Simulation summary

Crystal	Space group	System	expt.	Theory	Calculated bandgap energy [eV]
face-centered cubic gold	-	+3% biaxial strain in the (110) plane	unstrained Au (Fm-3m): band gap = 0 eV (a metal, no gap)	LDA+SOC	0.00
LiGa2Ge	Fm-3m	-	-	GGA-PBEsol	0.00